Calculated properties

wurtzite AlN, substitutional sulfur on the nitrogen site next to substitutional sulfur on the nitrogen site (S(N)–S(N)), in its lowest form at each charge by DD-r2SCAN (remark: not checked against measurements) → Ω_rel at q = 0 28.1 Å³, strain derivative of the formation energy in charge state 0 under tensile biaxial strain in the (001) plane -481 meV/%, rate of change of the formation energy with uniaxial-stress tensile strain along [100], q = 0, lowest value over orientations -210 meV/%, highest slope of formation energy vs. tensile strain among defect orientations, uniaxial stress along [100], charge 0 -139 meV/%
β-Ga2O3, vacant oxygen site next to substitutional aluminum on the gallium site (Vac(O)–Al(Ga)), on the O site with 3 Ga neighbours at a mean 1.91 Å and the Ga site with 6 O neighbours at a mean 2.00 Å, net spin 1 μB at charge +1 and 0 μB at charge 0, in a metastable form at charge 0 by r2SCAN + one-dimensional multiphonon theory with HSE06 coupling (remark: one charge is never the lowest (negative U); the pair isn't bound at some charges; near or past the s-wave limit, so it only shows fast capture; such values missed their lab check badly, and real capture can be far faster) → direct multiphonon electron capture cross-section at room temperature, charge state +1 3.7e-12 cm²
amorphous In-Ga-Zn oxide (In:Ga:Zn = 2:1:2), O atom (bonded to 1 In and 2 Zn; 2.94 Å from the defect) at interstitial H (charge +1; as a hydroxyl; nearest metals Zn at 2.5 Å, Ga at 2.5 Å, Zn at 2.5 Å, In at 2.7 Å and In at 2.7 Å) by LAK on r2SCAN geometries (remark: such values missed their lab check; a learned potential made the glass; includes a lasting rearrangement of the glass) → ¹⁷O NMR quadrupolar coupling parameter C_Q -1.45 MHz
amorphous indium zinc oxide with an atomic In:Zn ratio of 1:1, O atom (bonded to 2 In and 2 Zn at 2.01 to 2.36 Å), defect-free, quenched sample 5 by r²SCAN (remark: such values missed their lab check; a learned potential made the glass) → ¹⁷O NMR quadrupolar coupling parameter C_Q 2.09 MHz, quadrupole asymmetry parameter η 0.24